DFT results

When AgZn2AlO4 in I-42m is calculated with GGA-PBEsol (remark: doubtful: the gap is so narrow that the bands may be inverted), the mean electron mass is 0.21 m_e.

We ran LDA on Ir$_3$Au intermetallic in No. 166 and found that its lowest optical phonon at the zone centre (negative if imaginary) is 58.83 cm⁻¹.

When Mn$_9$Co$_2$Pt intermetallic in No. 164 is calculated with PET-OMat-S (machine-learned potential), the volume is 12 Å³/atom.

In experiments on ZrO2 (phase not stated), the band gap is 5.8 eV (gate oxide). We ran HSE on zirconium oxide (ZrO$_2$) in No. 12 (lattice fixed to that of TiO$_2$) and found that its calculated band gap is 5.6 eV.

When strontium lanthanum copper arsenide (SrLaCu$_2$As$_2$) in No. 164 (lattice fixed to that of SrLaPt$_2$As$_2$) is calculated with vdW-DF3-opt2, the density of states within about 0.2 eV of the Fermi level is 0.357 states/eV per atom.

When InGa4P5 in R3m (+2% uniaxial strain along [0001], other dimensions held) is calculated with r²SCAN, the static permittivity is 12.

We ran r²SCAN on ZrCu2Ga in Fm-3m (-2.25% uniaxial strain along [111]) and found that its lattice constant a is 6.162 Å, its density is 8.180 g/cm³, its mean distance to the nearest neighbour is 2.599 Å, its shortest distance from Zr to its first shell of neighbours is 2.650 Å, its longest distance from Zr to its first shell of neighbours is 2.675 Å and its mean transverse strain is 0.679 %.

We ran optB86b-vdW on magnesium lanthanum niobium oxide (Mg$_2$LaNbO$_6$) in No. 146 (remark: doubtful) and found that its mean electron mass is 2.71 m_e.

We ran HSE on hafnium tungsten oxide (HfWO$_5$) in No. 38 and found that its calculated band gap is 1.2 eV.

We ran GGA-PBEsol on Sr$_2$CaCu intermetallic in No. 99 and found that its elastic constant C44 is 12.63 GPa, its Drude plasma energy (mean over directions) is 3.375 eV, its Drude plasma energy (in the basal plane) is 3.159 eV, its Drude plasma energy (along c) is 3.770 eV, its resistivity times mean free path, ρλ (mean over directions) is 20.21 10⁻¹⁶ Ω m² and its resistivity times mean free path, ρλ (in the basal plane) is 21.32 10⁻¹⁶ Ω m².

When barium silver vanadium sulfide (BaAg$_2$VS$_4$) in No. 23 is calculated with HSE12, the largest spin moment on one atom is 1.003 μB.

When CsFH$_2$Sr in No. 123 is calculated with r2SCAN+D3(BJ), the volume is 22 Å³/atom.

When sodium iron oxide (Na$_2$FeO$_2$) in No. 164 is calculated with r²SCAN (remark: not the ground state), the lowest optical phonon at the zone centre (negative if imaginary) is 71.21 cm⁻¹.

We ran HSE on tungsten zirconium germanide (WZrGe$_2$) in No. 187 (remark: doubtful: it includes the strain energy of another functional's geometry) and found that its energy of formation is -0.1 eV/atom.

In the lab, GaP (phase not stated) shows a band gap of 2.32 eV (77 K, indirect). When gallium phosphide (GaP) in No. 136 is calculated with optB88-vdW, the calculated band gap is 1.1 eV.

We ran GGA-PBEsol on Al$_3$As$_2$Sb in No. 156 ((0001) biaxial strain, ε = +1%) and found that its energy relative to the unstrained cell is 2.042 meV/atom and its mean in-plane stress, positive in tension is 1.331 GPa.

We ran GGA-PBEsol on AsHNaRb in No. 156 and found that its bulk modulus is 16 GPa.

When Hf$_2$PSe$_2$ in No. 166 is calculated with BEEF-vdW, the energy of formation is -1.3 eV/atom.

We ran r²SCAN on InScAl3N5 in R3m (-2.4% uniaxial strain along [0001]) and found that its calculated band gap is 2.2 eV.

When CdCl$_2$F$_2$Rb$_2$ in No. 139 is calculated with vdW-DF3-opt2, the calculated band gap is 3.7 eV.

When La$_8$AgAuAl$_2$ intermetallic in No. 139 is calculated with HSE, the energy of formation is -0.3 eV/atom.

We ran HSE on Ta5MoCN5 in P3m1 and found that its energy of formation is -1.0 eV/atom.

We ran r2SCAN+rVV10 on PtAlF6 in C2/m and found that its density is 5.818 g/cm³, its mean distance to the nearest neighbour is 1.832 Å, its lattice constant a is 4.975 Å, its lattice constant c is 4.919 Å, its β of the conventional cell is 106.5 ° and its mean distance from the Al site to its 6 nearest neighbours is 1.819 Å.

We ran r²SCAN on CdMg$_3$S$_2$Te$_2$ in No. 6 ((001) biaxial strain, ε = +0.75%) and found that its energy relative to the unstrained cell is 0.823 meV/atom and its mean in-plane stress, positive in tension is 0.607 GPa.